{"compound": "CoRb2Br4", "space_group": "Pnma", "method": "r2SCAN+U+rVV10 shifted to the HSE06 gap", "direct absorption edge (α = 1 μm⁻¹) [eV]": 4.26, "calculated absorption onset relative to the band gap [eV]": 0.08, "direct absorption edge (α = 10 μm⁻¹) [eV]": 4.39, "α_dir(589 nm) [per μm]": 0.00, "ideal solar cell efficiency for a 0.5 μm thick absorber with direct absorption only [%]": 0.0}
{"compound": "InYLa2O", "space_group": "P4/mmm", "method": "r2SCAN+rVV10", "shear modulus of elasticity [GPa]": 41.5, "elastic modulus [GPa]": 105, "negative ratio of transverse to axial strain": 0.27, "crystal density [g/cm3]": 6.72, "bulk modulus B [GPa]": 75.3, "universal elastic anisotropy (AU)": 0.50}
{"compound": "Fe9Sc2Y", "space_group": "R-3m", "method": "DFT-r2SCAN", "remark": "metallic, and in good metals electrons carry most of the heat", "B/G": 1.82, "longitudinal wave velocity [km s⁻¹]": 5.60, "transverse speed of sound [km s⁻¹]": 3.15, "average sound velocity [km s⁻¹]": 3.51, "Debye temp. [K]": 426, "minimum lattice thermal conductivity [W m-1 K-1]": 1.1}
{"compound": "Ti4NbIr3", "space_group": "Pmmm", "method": "DFT-r2SCAN", "density of states at the Fermi energy including spin-orbit interaction [per eV per atom]": 0.59, "cohesive energy Ec including the spin-orbit interaction [eV atom⁻¹]": 6.29}
{"compound": "ZnBa3O4", "space_group": "R-3c", "method": "DFT-r2SCAN", "bandgap pressure coefficient αP [meV/GPa]": -5.8, "calculated slope of Eg versus the natural logarithm of volume [eV]": 0.44, "calculated direct-gap volume deformation potential aV [eV]": -1.96, "bulk modulus B [GPa]": 76.4}
{"compound": "Ac3InO6", "space_group": "Cmc21", "method": "DFT-r2SCAN", "electric field gradient Vzz at In [×10²¹ V/m²]": -8.44, "asymmetry parameter of the electric field gradient at In": 0.53, "absolute value of eQV_zz/h at the indium nucleus [MHz]": 157, "highest NQR transition frequency for In [MHz]": 25.6}
{"compound": "PmO2H", "space_group": "P21/m", "method": "DFT-r2SCAN", "m*_DOS (electrons) [m₀]": 0.49, "CB effective density of states at 300 K [cm^-3]": 8.5e+18, "E_CB2 − E_CB1 [eV]": 0.50, "hole effective mass [m₀]": 2.1, "mdh* [m₀]": 2.3, "effective density of states for holes at T = 300 K [cm^-3]": 8.6e+19}
{"compound": "WVTa6", "space_group": "Cmmm", "method": "DFT-r2SCAN", "density of states at the Fermi level [per eV per atom]": 1.00}
{"compound": "Mg2Y2Ca", "space_group": "Cmcm", "method": "DFT-r2SCAN", "elastic stiffness constant C11 [GPa]": 50.9, "elastic stiffness constant C12 [GPa]": 34.4, "elastic stiffness constant C13 [GPa]": 23.0, "elastic stiffness constant C22 [GPa]": 71.5, "elastic stiffness constant C23 [GPa]": 3.7, "elastic stiffness constant C33 [GPa]": 74.8}
{"compound": "Bi2Au2K3Rb", "space_group": "Pm", "method": "r2SCAN+rVV10", "calculated direct band gap [eV]": 1.23, "calculated band gap in the presence of spin-orbit coupling [eV]": 0.99}
{"compound": "Er-124 (Cu4ErBa2O8)", "method": "DFT-r2SCAN", "total mag. moment w/o 4f contribution [μB per formula unit]": 0.00}
{"compound": "Rh3As2", "space_group": "P-4m2", "method": "DFT-r2SCAN", "shear modulus of elasticity [GPa]": 60.8, "elastic modulus [GPa]": 165, "negative ratio of transverse to axial strain": 0.36, "crystal density [g/cm3]": 9.86, "bulk modulus B [GPa]": 189, "universal elastic anisotropy (AU)": 0.26}